harmonic transition-state theory on RPBE//rev-vdW-DF2 run on CHC(C)O(ads) → CC(C)O(ads) + H(ads) on the Ru(10-15) surface finished: 200 °C forward rate constant, log10(k/s⁻¹) = 8.0, 300 °C forward rate constant, log10(k/s⁻¹) = 9.0, 400 °C forward rate constant, log10(k/s⁻¹) = 9.7, log10 of the site-normalized backward rate constant in s⁻¹ at unit coverages, 300 °C = 8.1
harmonic transition-state theory on r2SCAN+rVV10//rev-vdW-DF2 run on splitting of CH3CO* into co-products CH3* and CO* on the (111) face of nickel (remark: the same calculation in rev-vdW-DF2 missed its lab check on barriers) finished: 200 °C forward rate constant, log10(k/s⁻¹) = 3.3, 300 °C forward rate constant, log10(k/s⁻¹) = 5.0, 400 °C forward rate constant, log10(k/s⁻¹) = 6.3, log10 of the site-normalized backward rate constant in s⁻¹ at unit coverages, 300 °C = -2.3
harmonic transition-state theory on optB88-vdW//rev-vdW-DF2 run on reaction Ti(N(CH3)2)2* → Ti(N(CH3)2)* + N(CH3)2* on Si-terminated C54-TiSi2(111) (remark: the same calculation in rev-vdW-DF2 missed its lab check on barriers) finished: 200 °C forward rate constant, log10(k/s⁻¹) = 11.7, 300 °C forward rate constant, log10(k/s⁻¹) = 12.0, 400 °C forward rate constant, log10(k/s⁻¹) = 12.3, log10 of the site-normalized backward rate constant in s⁻¹ at unit coverages, 300 °C = 11.1
harmonic transition-state theory on r2SCAN+rVV10//rev-vdW-DF2 run on formation of AlH* and hfac* from AlH(hfac)* on the Ir(111) substrate, hfac: hexafluoroacetylacetonate (remark: the same calculation in rev-vdW-DF2 missed its lab check on barriers; a bond is so stretched that an adsorbate may be little more than its pieces) finished: 200 °C forward rate constant, log10(k/s⁻¹) = -5.6, 300 °C forward rate constant, log10(k/s⁻¹) = -2.4, 400 °C forward rate constant, log10(k/s⁻¹) = -0.2
harmonic transition-state theory on r2SCAN+rVV10//rev-vdW-DF2 run on the reaction H2O* + O* → 2 OH* on Rh(111) (remark: the same calculation in rev-vdW-DF2 missed its lab check on barriers; a lower minimum lies just before the saddle; the slab's lower magnetic state isn't used) finished: 200 °C forward rate constant per site at unit coverages, log10(k/s⁻¹) = 8.7, 300 °C forward rate constant per site at unit coverages, log10(k/s⁻¹) = 9.2, 400 °C forward rate constant per site at unit coverages, log10(k/s⁻¹) = 9.5
harmonic transition-state theory on optB88-vdW//rev-vdW-DF2 run on SiH3Cl(ads) → SiH2Cl(ads) + H(ads) on the Mo(111) surface (remark: the same calculation in rev-vdW-DF2 missed its lab check on barriers; it probably has a faster way to split) finished: 200 °C forward rate constant, log10(k/s⁻¹) = 12.9, 300 °C forward rate constant, log10(k/s⁻¹) = 13.0, 400 °C forward rate constant, log10(k/s⁻¹) = 13.0, log10 of the site-normalized backward rate constant in s⁻¹ at unit coverages, 300 °C = 1.1, log10 of the reactive uptake coefficient per gas-surface collision at T = 300 °C = 0.0
harmonic transition-state theory on RPBE//rev-vdW-DF2 run on elementary step Al(CH3CH(CH2)CH3)3F* → Al(CH3CH(CH2)CH3)3* + F* over the Al–Ir-terminated (110) surface of IrAl (remark: a bond is so stretched that an adsorbate may be little more than its pieces; the barrier may be far too high, as the path may not begin at the reactant's lowest pose) finished: 200 °C forward rate constant, log10(k/s⁻¹) = -2.0, 300 °C forward rate constant, log10(k/s⁻¹) = 0.5, 400 °C forward rate constant, log10(k/s⁻¹) = 2.4
harmonic transition-state theory on RPBE//rev-vdW-DF2 run on the reaction SiI2OCH(CH2N(CH3)2)(CH3)* → dmap* + SiI2* on Si-terminated NiSi2(111), dmap: 1-dimethylamino-2-propoxide (remark: the saddle has no imaginary mode on a rigid slab; a reactant or product has no intact minimum) finished: 200 °C forward rate constant, log10(k/s⁻¹) = 5.3, 300 °C forward rate constant, log10(k/s⁻¹) = 6.6, 400 °C forward rate constant, log10(k/s⁻¹) = 7.5
harmonic transition-state theory on optB88-vdW//rev-vdW-DF2 run on loss of one H atom from adsorbed SiHBr3 to the surface, forming SiBr3* and H*, on Si-terminated WSi2(112) in the tetragonal phase (remark: the same calculation in rev-vdW-DF2 missed its lab check on barriers) finished: 200 °C forward rate constant, log10(k/s⁻¹) = 8.4, 300 °C forward rate constant, log10(k/s⁻¹) = 9.1, 400 °C forward rate constant, log10(k/s⁻¹) = 9.6, log10 of the site-normalized backward rate constant in s⁻¹ at unit coverages, 300 °C = -2.8, log10 of the reactive uptake coefficient per gas-surface collision at T = 300 °C = -2.6
harmonic transition-state theory on optB88-vdW//rev-vdW-DF2 run on decomposition of adsorbed CH3CH(CH3)NC(CH3)NC(CH2)CH3 to adsorbed CH3CH(CH3)NC(CH3)N and adsorbed CH3CCH2 on Al-terminated θ-CuAl2(001) (remark: the same calculation in rev-vdW-DF2 missed its lab check on barriers) finished: 200 °C forward rate constant, log10(k/s⁻¹) = 4.6, 300 °C forward rate constant, log10(k/s⁻¹) = 6.3, 400 °C forward rate constant, log10(k/s⁻¹) = 7.4, log10 of the site-normalized backward rate constant in s⁻¹ at unit coverages, 300 °C = -5.5
harmonic transition-state theory on optB88-vdW//rev-vdW-DF2 run on C2H2* → 2 CH* on Si-terminated CoSi2(111) (remark: the same calculation in rev-vdW-DF2 missed its lab check on barriers; the saddle has no imaginary mode on a rigid slab) finished: 200 °C forward rate constant, log10(k/s⁻¹) = -7.4, 300 °C forward rate constant, log10(k/s⁻¹) = -3.8, 400 °C forward rate constant, log10(k/s⁻¹) = -1.2, log10 of the site-normalized backward rate constant in s⁻¹ at unit coverages, 300 °C = 12.3, log10 of the reactive uptake coefficient per gas-surface collision at T = 300 °C = -0.8
harmonic transition-state theory on optB88-vdW//rev-vdW-DF2 run on conversion of MoO(NH)Cl2* and H* to MoO(NH)Cl* and HCl* on the mixed Mo–N termination of β-Mo2N(001) (remark: the same calculation in rev-vdW-DF2 missed its lab check on barriers; the program warned about an electronic state; only an estimate, as no saddle converged) finished: 200 °C forward rate constant per site at unit coverages, log10(k/s⁻¹) = -11.4, 300 °C forward rate constant per site at unit coverages, log10(k/s⁻¹) = -7.0, 400 °C forward rate constant per site at unit coverages, log10(k/s⁻¹) = -3.8, log10 of the site-normalized backward rate constant in s⁻¹ at unit coverages, 300 °C = 11.6
harmonic transition-state theory on RPBE//rev-vdW-DF2 run on the reaction Al(N(CH3)2)(acac)* → Al(N(CH3)2)* + acac* on Al/Sc-terminated Al3Sc(111), acac: acetylacetonate (remark: DFT didn't follow the whole path) finished: 200 °C forward rate constant, log10(k/s⁻¹) = -0.5, 300 °C forward rate constant, log10(k/s⁻¹) = 1.9, 400 °C forward rate constant, log10(k/s⁻¹) = 3.6, log10 of the site-normalized backward rate constant in s⁻¹ at unit coverages, 300 °C = 1.6
harmonic transition-state theory on rev-vdW-DF2 run on decomposition of adsorbed C2H4 to adsorbed CH2CH and adsorbed H on the nitrogen-terminated (10-11) face of ε-TaN (remark: this method missed its lab check on barriers) finished: 200 °C forward rate constant, log10(k/s⁻¹) = 5.8, 300 °C forward rate constant, log10(k/s⁻¹) = 7.0, 400 °C forward rate constant, log10(k/s⁻¹) = 7.9, log10 of the site-normalized backward rate constant in s⁻¹ at unit coverages, 300 °C = 2.6, log10 of the reactive uptake coefficient per gas-surface collision at T = 300 °C = 0.0
harmonic transition-state theory on rev-vdW-DF2 run on dissociation of SiH2N(C(CH3)(NCH(CH3)2))(CH(CH3)2)* into iPr-amd* and SiH2* on Ni-terminated δ-Ni2Si(100) (b < a < c setting), iPr-amd: N,N'-diisopropylacetamidinate (remark: this method missed its lab check on barriers) finished: 200 °C forward rate constant, log10(k/s⁻¹) = 7.1, 300 °C forward rate constant, log10(k/s⁻¹) = 8.0, 400 °C forward rate constant, log10(k/s⁻¹) = 8.7, log10 of the site-normalized backward rate constant in s⁻¹ at unit coverages, 300 °C = 8.7
harmonic transition-state theory on rev-vdW-DF2 run on SiFCH3(a) → CH3(a) + SiF(a) at the Si-terminated TaSi2(10-12) surface (remark: this method missed its lab check on barriers; the barrier may be too low, as DFT didn't follow the whole path) finished: 200 °C forward rate constant, log10(k/s⁻¹) = 3.2, 300 °C forward rate constant, log10(k/s⁻¹) = 4.7, 400 °C forward rate constant, log10(k/s⁻¹) = 5.8, log10 of the site-normalized backward rate constant in s⁻¹ at unit coverages, 300 °C = 2.6
harmonic transition-state theory on rev-vdW-DF2 run on Ta(CH3CH(CH2)CH3)Br4(ad) → TaBr4(ad) + CH3CH(CH2)CH3(ad) on Al3Ta(110) (Al-terminated) (remark: this method missed its lab check on barriers; the barrier may be too low, as DFT didn't follow the whole path) finished: 200 °C forward rate constant, log10(k/s⁻¹) = 11.4, 300 °C forward rate constant, log10(k/s⁻¹) = 11.6, 400 °C forward rate constant, log10(k/s⁻¹) = 11.7, log10 of the site-normalized backward rate constant in s⁻¹ at unit coverages, 300 °C = 0.2
harmonic transition-state theory on r2SCAN+rVV10//rev-vdW-DF2 run on decomposition of surface-bound C2H4 to 2 surface-bound CH2 fragments on cobalt/silicon-terminated CoSi(100) (remark: the same calculation in rev-vdW-DF2 missed its lab check on barriers; the slab's lower magnetic state isn't used) finished: 200 °C forward rate constant, log10(k/s⁻¹) = 1.3, 300 °C forward rate constant, log10(k/s⁻¹) = 3.2, 400 °C forward rate constant, log10(k/s⁻¹) = 4.6, log10 of the site-normalized backward rate constant in s⁻¹ at unit coverages, 300 °C = 8.6, log10 of the reactive uptake coefficient per gas-surface collision at T = 300 °C = -0.8
harmonic transition-state theory on RPBE//rev-vdW-DF2 run on the reaction COOH* → CO2* + H* on Si-terminated Mo3Si(110) finished: 200 °C forward rate constant, log10(k/s⁻¹) = 2.3, 300 °C forward rate constant, log10(k/s⁻¹) = 4.1, 400 °C forward rate constant, log10(k/s⁻¹) = 5.3, log10 of the site-normalized backward rate constant in s⁻¹ at unit coverages, 300 °C = 6.6
harmonic transition-state theory on r2SCAN+rVV10//rev-vdW-DF2 run on splitting of HCOOH* into co-products HCO* and OH* on the (111) face of copper (remark: the same calculation in rev-vdW-DF2 missed its lab check on barriers) finished: 200 °C forward rate constant, log10(k/s⁻¹) = 0.3, 300 °C forward rate constant, log10(k/s⁻¹) = 2.3, 400 °C forward rate constant, log10(k/s⁻¹) = 3.8, log10 of the site-normalized backward rate constant in s⁻¹ at unit coverages, 300 °C = 7.1, log10 of the reactive uptake coefficient per gas-surface collision at T = 300 °C = -8.4
harmonic transition-state theory on optB88-vdW//rev-vdW-DF2 run on surface reaction NbI5(ads) + SiCl3(ads) → NbI4(ads) + SiCl3I(ads) on Si-terminated NbSi2(10-12) (remark: the same calculation in rev-vdW-DF2 missed its lab check on barriers; further bonds break past the saddle) finished: 200 °C forward rate constant per site at unit coverages, log10(k/s⁻¹) = 6.5, 300 °C forward rate constant per site at unit coverages, log10(k/s⁻¹) = 7.6, 400 °C forward rate constant per site at unit coverages, log10(k/s⁻¹) = 8.3
harmonic transition-state theory on RPBE//rev-vdW-DF2 run on the reaction CH3NCH2* → CH3NCH* + H* on Al/Rh-terminated RhAl(110) finished: 200 °C forward rate constant, log10(k/s⁻¹) = 11.5, 300 °C forward rate constant, log10(k/s⁻¹) = 11.8, 400 °C forward rate constant, log10(k/s⁻¹) = 12.1, log10 of the site-normalized backward rate constant in s⁻¹ at unit coverages, 300 °C = 7.3, log10 of the reactive uptake coefficient per gas-surface collision at T = 300 °C = -3.8
harmonic transition-state theory on optB88-vdW//rev-vdW-DF2 run on CHCC(ads) → CCC(ads) + H(ads) on NiSi(111) with mixed Ni/Si termination (remark: the same calculation in rev-vdW-DF2 missed its lab check on barriers) finished: 200 °C forward rate constant, log10(k/s⁻¹) = -3.8, 300 °C forward rate constant, log10(k/s⁻¹) = -0.8, 400 °C forward rate constant, log10(k/s⁻¹) = 1.4, log10 of the site-normalized backward rate constant in s⁻¹ at unit coverages, 300 °C = 3.7
harmonic transition-state theory on r2SCAN+rVV10//rev-vdW-DF2 run on the reaction CoCl2* + BH2* → CoCl* + BH2Cl* on Co(0001) (remark: the same calculation in rev-vdW-DF2 missed its lab check on barriers; the saddle is only one stage's, and another may be higher; DFT didn't follow the whole path) finished: 200 °C forward rate constant per site at unit coverages, log10(k/s⁻¹) = 8.3, 300 °C forward rate constant per site at unit coverages, log10(k/s⁻¹) = 9.0, 400 °C forward rate constant per site at unit coverages, log10(k/s⁻¹) = 9.4, log10 of the site-normalized backward rate constant in s⁻¹ at unit coverages, 300 °C = 10.3